First-principles data

Q: What does ωB97X-D3(BJ) give for gaseous NiF(acac)⁻ (doublet, anion of: (acetylacetonato)fluoronickel)?
A: The zero-point energy is 3.090 eV.

Q: What does ωB97X-D3(BJ) give for gaseous Mo(CO)4(CNMe)⁻ (doublet, anion of: tetracarbonyl(methyl isocyanide)molybdenum)?
A: The zero-point energy is 2.163 eV.

Task: estimate the ωB97X-D3(BJ) result for gaseous Si(OH)3 (name: trihydroxosilicon).
Answer: zero-point energy 1.143 eV, lowest harmonic vibrational wavenumber 145 cm-1 and highest normal-mode frequency (harmonic) 3917 cm-1

Task: estimate the ωB97X-D3(BJ) result for gaseous Ni(allyl)2⁻ (doublet, anion of: bis(allyl)nickel).
Answer: zero-point energy 3.700 eV

Task: estimate the ωB97X-D3(BJ) result for gaseous SnHMe2⁺ (singlet, cation of: hydridodimethyltin).
Answer: zero-point energy 2.150 eV

Task: estimate the ωB97X-D3(BJ) result for gaseous ZnCl(iPr-amd)⁻ (doublet, anion of: chloro(N,N'-diisopropylacetamidinato)zinc).
Answer: zero-point energy 6.661 eV

Q: What does ωB97X-D3(BJ) give for gaseous InH2Me (name: dihydrido(methyl)indium)?
A: The zero-point energy is 1.279 eV, the lowest harmonic vibrational wavenumber is 22 cm-1 and the highest normal-mode frequency (harmonic) is 3166 cm-1.

Q: What does ωB97X-D3(BJ) give for gaseous In(OMe)⁻ (doublet, anion of: methoxoindium) (remark: more diffuse functions might bind the anion more)?
A: The zero-point energy is 1.079 eV, the lowest harmonic vibrational wavenumber is 96 cm-1 and the highest normal-mode frequency (harmonic) is 2940 cm-1.

Q: What does ωB97X-D3(BJ) give for gaseous iPrNH2⁺ (doublet, cation of: isopropylamine)?
A: The zero-point energy is 3.233 eV.

Q: What does ωB97X-D3(BJ) give for gaseous Mo(MeCp)(CO)(NO) (name: carbonyl(methylcyclopentadienyl)(nitrosyl)molybdenum)?
A: The zero-point energy is 3.534 eV.

Task: estimate the ωB97X-D3(BJ) result for gaseous VO(OiPr)3⁻ (doublet, anion of: triisopropoxooxovanadium).
Answer: zero-point energy 8.105 eV

Task: estimate the ωB97X-D3(BJ) result for gaseous LuMe2⁺ (singlet, cation of: dimethyllutetium).
Answer: zero-point energy 1.834 eV

Q: What does ωB97X-D3(BJ) give for gaseous PtBr2(CO)2⁻ (doublet, anion of: dibromodicarbonylplatinum)?
A: The zero-point energy is 0.457 eV, the lowest harmonic vibrational wavenumber is 34 cm-1 and the highest normal-mode frequency (harmonic) is 2146 cm-1.

Q: What does ωB97X-D3(BJ) give for gaseous ZnCl(OMe)⁻ (doublet, anion of: chloro(methoxo)zinc)?
A: The zero-point energy is 1.120 eV, the lowest harmonic vibrational wavenumber is 58 cm-1 and the highest normal-mode frequency (harmonic) is 2995 cm-1.

Task: estimate the ωB97X-D3(BJ) result for gaseous MoCp2(NH2) (name: amidobis(cyclopentadienyl)molybdenum).
Answer: zero-point energy 5.325 eV

Q: What does ωB97X-D3(BJ) give for gaseous IrH2Cl2 (name: dichlorodihydridoiridium)?
A: The zero-point energy is 0.488 eV, the lowest harmonic vibrational wavenumber is 83 cm-1 and the highest normal-mode frequency (harmonic) is 2541 cm-1.

Task: estimate the ωB97X-D3(BJ) result for gaseous MgCpH (name: (cyclopentadienyl)hydridomagnesium).
Answer: zero-point energy 2.436 eV

Q: What does ωB97X-D3(BJ) give for gaseous allyl (name: allyl radical)?
A: The zero-point energy is 1.809 eV, the lowest harmonic vibrational wavenumber is 432 cm-1 and the highest normal-mode frequency (harmonic) is 3268 cm-1.

Task: estimate the ωB97X-D3(BJ) result for gaseous PH2(NEt2) (name: (diethylamino)phosphine).
Answer: zero-point energy 4.320 eV

Task: estimate the ωB97X-D3(BJ) result for gaseous CoCp(CNMe)⁻ (doublet, anion of: (cyclopentadienyl)(methyl isocyanide)cobalt).
Answer: zero-point energy 3.500 eV

Task: estimate the ωB97X-D3(BJ) result for gaseous Si(nPr)F2⁻ (singlet, anion of: difluoro(propyl)silicon).
Answer: zero-point energy 2.672 eV

Task: estimate the ωB97X-D3(BJ) result for gaseous TeO2 (name: tellurium dioxide).
Answer: zero-point energy 0.136 eV

Q: What does ωB97X-D3(BJ) give for gaseous BH2(OiPr)⁺ (doublet, cation of: isopropoxyborane)?
A: The zero-point energy is 3.120 eV.

Task: estimate the ωB97X-D3(BJ) result for gaseous SnH(NH2)3⁻ (doublet, anion of: triamidohydridotin) (remark: the ion is at best metastable).
Answer: zero-point energy 2.169 eV

Task: estimate the ωB97X-D3(BJ) result for gaseous AlCl2⁺ (singlet, cation of: aluminium dichloride).
Answer: zero-point energy 0.095 eV

Q: What does ωB97X-D3(BJ) give for gaseous Mn(O2CH)2 (name: bis(formato)manganese)?
A: The zero-point energy is 1.290 eV.

Q: What does ωB97X-D3(BJ) give for gaseous AlH3(PMe3)⁺ (doublet, in loosely held pieces, cation of: trihydrido(trimethylphosphine)aluminium)?
A: The zero-point energy is 3.691 eV.

Task: estimate the ωB97X-D3(BJ) result for gaseous Zr(OMe)4(CO) (name: carbonyltetramethoxozirconium).
Answer: zero-point energy 4.683 eV

Task: estimate the ωB97X-D3(BJ) result for gaseous ZrCl2(OMe) (name: dichloro(methoxo)zirconium).
Answer: zero-point energy 1.194 eV and highest normal-mode frequency (harmonic) 3132 cm-1

Task: estimate the ωB97X-D3(BJ) result for gaseous ZnEt(SMe)⁺ (doublet, cation of: ethyl(methanethiolato)zinc).
Answer: zero-point energy 2.808 eV

Q: What does ωB97X-D3(BJ) give for gaseous Ir(N2)⁺ (triplet, cation of: (dinitrogen)iridium)?
A: The zero-point energy is 0.215 eV.

Task: estimate the ωB97X-D3(BJ) result for gaseous HfF2Cl⁻ (singlet, anion of: chlorodifluorohafnium).
Answer: zero-point energy 0.108 eV